DFT results

Within ωB97X-D3(BJ), gaseous GeHMeCl⁺ (singlet, cation of: chlorohydrido(methyl)germanium) is found to have a Hirshfeld charge on the Ge atom of 0.74 e, a Hirshfeld charge on the lone H on the central Ge of 0.04 e, a Hirshfeld charge on the methyl ligand of 0.16 e and a Hirshfeld charge on the Cl atom of 0.05 e.
A C atom (in C5H5Mg; bonded to H and 2 C, and to Zn of the surface) of reacted MgCp2 (split into C5H5Mg (on O and Zn) and C5H5 (on In)) on bare a-InGaZnO4 (θ = 0.86 nm⁻²) was studied in HSE06 ΔSCF on r²SCAN+rVV10 geometries (remark: its lab check passed, but had no case like this; one small patch, and a learned potential made the glass; other products may be lower), where its core-level C 1s binding energy (from the vacuum level of the adsorbate-free surface, calibrated to one measured line) equals 290.01 eV.
Within DD-PBE0 on r²SCAN geometries, one additional Ru atom in an amorphous SiOₓ network with x = 1.5 (in charge state 0, mean value across supercells) (remark: not checked against measurements; the glass is a bond-switching model; an electronic state is unsure; may be too low, as a lower state was found) is found to have a barrier to migrate 10 Å from its lowest site of 4.18 eV.
Within scalar-relativistic MP2, an isolated pair of neutral Zn and Re atoms (lowest electronic state found, relative to the separate atoms) (remark: not checked against measurements; lacks spin-orbit coupling, which matters here) is found to have an interaction energy (1 Å apart) of 165.6 eV, an interaction energy (1.1 Å apart) of 104.3 eV, an interaction energy (1.2 Å apart) of 66.86 eV, an interaction energy (1.3 Å apart) of 43.63 eV, an interaction energy (1.6 Å apart) of 13.24 eV and an interaction energy (1.8 Å apart) of 6.073 eV.
Within DFT (PBEsol), CuS2 (space group Pnnm) (r2SCAN structure, axes c < a < b) is found to have a product ρλ of resistivity and mean free path (constant mean free path, along a) of 9.63 ×10⁻¹⁶ Ω m², a product ρλ of resistivity and mean free path (constant mean free path, along b) of 15.0 ×10⁻¹⁶ Ω m², a product ρλ of resistivity and mean free path (constant mean free path, along c) of 13.2 ×10⁻¹⁶ Ω m² and a product ρλ of resistivity and mean free path (constant mean free path, from the conductivity's mean over directions) of 12.2 ×10⁻¹⁶ Ω m².
F-43m SiGe with [Sn_Ge] = 1.5×10²¹ cm⁻³ (6.25% of Ge sites) (long-range-ordered alloy, regularly spaced neutral dopants, constrained to the pristine r2SCAN cell, no SO coupling) was studied in HSE06 on r²SCAN geometries (remark: not checked against measurements), where its band velocity relative to the undoped band's (corrected for the array's band folding, conduction band, at the level that one electron per dopant would reach) equals 1, its spectral weight kept by the unfolded band (conduction band, at the level that one electron per dopant would reach) equals 98 %, its share of the band on Sn (conduction band, at the level that one electron per dopant would reach) equals 3.7 % and its share of the band on the replaced atom before doping (conduction band, at the level that one electron per dopant would reach) equals 3.3 %.
Within HSE06 + Boltzmann transport with a constant relaxation time, YPd (space group Cmcm) (r2SCAN structure, axes a < c < b) (remark: the same calculation in r2SCAN missed its lab check on Hall coefficients for a constant mean free path; the mean Hall coefficient's sign depends on the scattering that is assumed; so anisotropic that a polycrystal's value can lie far from the mean) is found to have an ordinary weak-field Hall coefficient at 295 K (negative if electron-like) (field along a) of -0.580 ×10⁻¹⁰ m³/C, an ordinary weak-field Hall coefficient at 295 K (negative if electron-like) (field along b) of 0.336 ×10⁻¹⁰ m³/C, an ordinary weak-field Hall coefficient at 295 K (negative if electron-like) (field along c) of -0.424 ×10⁻¹⁰ m³/C and an ordinary weak-field Hall coefficient at 295 K (negative if electron-like) (averaged over directions) of -0.223 ×10⁻¹⁰ m³/C.
gaseous Ni(CO)4 (name: tetracarbonylnickel) was studied in B2GP-PLYP-D3(BJ)//ωB97X-D3(BJ) (remark: not checked against measurements; spin-contaminated; the ion is at best metastable), where its adiabatic electron affinity equals -0.46 eV and its anion vertical detachment energy equals 0.60 eV.
the gas-phase oxidative addition Ru(C2H5)Cp(CO) + SiH2Cl2 → Ru(SiH2Cl)(C2H5)CpCl(CO) was studied in PBE0-D3(BJ)//ωB97X-D3(BJ) (remark: the same calculation in ωB97M-V missed its lab check on activation energies; part of the path wasn't followed, so the barrier may be higher), where its activation enthalpy at 298 K (from separated reactants, singlet path) equals 8.0 kJ/mol.
S replacing Mo at the coherent twin interface with (112) twin plane in molybdenum (space group Im-3m, No. 229) was studied in RPBE on r²SCAN geometries (remark: not checked against measurements), where its segregation energy (on the site nearest the fault plane, negative if bound) equals -0.203 eV and its segregation energy (on the lowest site near the fault, negative if bound) equals -0.559 eV.
gaseous SiF3Br⁻ (doublet, anion of: bromotrifluorosilane) was studied in ωB97X-D3(BJ), where its Hirshfeld charge on the Si atom equals 0.25 e, its least positive Hirshfeld charge on one F atom equals -0.29 e, its most positive Hirshfeld charge on one F atom equals -0.26 e, its Hirshfeld charge on the Br atom equals -0.45 e, its Hirshfeld spin population on the Si atom equals 0.59 and its lowest Hirshfeld spin population on one F atom equals 0.03.
Within scalar-relativistic r²SCAN, an isolated pair of neutral Ne and Y atoms (lowest electronic state found, relative to the separate atoms) (remark: not checked against measurements) is found to have an interaction energy (0.5 Å apart) of 817.7 eV, an interaction energy (0.6 Å apart) of 471.7 eV, an interaction energy (0.7 Å apart) of 273.0 eV, an interaction energy (0.8 Å apart) of 163.5 eV, an interaction energy (0.9 Å apart) of 103.1 eV and an interaction energy (1 Å apart) of 67.81 eV.
the ionization equilibrium [RuO3(OH)(H2O)]⁻ ⇌ H⁺ + [RuO3(OH)2]²⁻ in water was studied in ωB97M-V/SMD//B3LYP-D4 with 12 explicit outer waters (remark: this method missed its lab check; the method's mean absolute error on like measurements is 1.6 log units), where its pKa at 25 °C equals 8.0 and its standard Gibbs energy of reaction at 25 °C equals 45.7 kJ/mol.
Within ωB97M-V//r²SCAN+rVV10, Cl2 on a Si(100)-(2×1) slab whose dimer atoms each carry one H (undissociated, 0.85 molecules/nm²) (remark: not checked against measurements; at best metastable, as a reacted form is lower in r2SCAN+rVV10) is found to have an adsorption energy (negative if bound) of -0.18 eV.
Within r2SCAN meta-GGA, the 12 non-hydroxyl O atoms (those within 4 Å of the defect) at interstitial H (charge +1; as a hydroxyl; nearest metals Zn at 2.6 Å, Ga at 2.7 Å, Zn at 2.8 Å, Zn at 2.8 Å and In at 2.9 Å) in amorphous 5:1:6 indium-gallium-zinc oxide (remark: not checked against measurements; a learned potential made the glass; without the cell's charged background, about 0.2 eV higher per unit of positive charge) is found to have a mean initial-state O 1s binding-energy shift (relative to the same atoms without the defect) of 0.13 eV.
Within r²SCAN+rVV10, bis(ethylcyclopentadienyl)ruthenium adsorbed on a full inhibitor layer of aniline (bound by aniline → C6H6N* + ½ H2; 1.9 per nm²), less one molecule per cell, on clean Ru(0001) (slab cell with a surface area of 1.57 nm²) is found to have a shortest distance from the molecule's C to the surface's Ru of 2.17 Å, a shortest distance from the molecule's Ru to the surface's Ru of 2.52 Å, a height of the precursor's Ru above the undisturbed layer's top heavy atom of 0.0 Å and a net Bader charge of the adsorbed molecule of -0.59 e.